Calculated properties

gaseous MoCl5(OSiMe3), name: pentachloro(trimethylsiloxo)molybdenum | binary-encounter-Bethe (BEB) theory on G0W0 levels//ωB97X-D3(BJ) (remark: not checked against measurements) | total electron-impact ionization cross section at 100 eV 35.5 Å² | total electron-impact ionization cross section at 200 eV 27.6 Å² | total electron-impact ionization cross section at 500 eV 15.9 Å² | total electron-impact ionization cross section at 1000 eV 9.56 Å²
gaseous n-C3F7I, name: heptafluoro-1-iodopropane | binary-encounter-Bethe (BEB) theory on G0W0 levels//ωB97X-D3(BJ) (remark: not checked against measurements) | total electron-impact ionization cross section at 100 eV 16.7 Å² | total electron-impact ionization cross section at 200 eV 14.8 Å² | total electron-impact ionization cross section at 500 eV 9.53 Å² | total electron-impact ionization cross section at 1000 eV 6.02 Å²
gaseous RuO2(OH), name: hydroxodioxoruthenium | binary-encounter-Bethe (BEB) theory on G0W0 levels//ωB97X-D3(BJ) (remark: not checked against measurements) | total electron-impact ionization cross section at 100 eV 9.94 Å² | total electron-impact ionization cross section at 200 eV 8.57 Å² | total electron-impact ionization cross section at 500 eV 5.40 Å² | total electron-impact ionization cross section at 1000 eV 3.37 Å²
gaseous InBr3(OMe2), name: tribromo(dimethyl ether)indium | binary-encounter-Bethe (BEB) theory on G0W0 levels//ωB97X-D3(BJ) (remark: not checked against measurements) | total electron-impact ionization cross section at 100 eV 23.2 Å² | total electron-impact ionization cross section at 200 eV 18.2 Å² | total electron-impact ionization cross section at 500 eV 10.6 Å² | total electron-impact ionization cross section at 1000 eV 6.46 Å²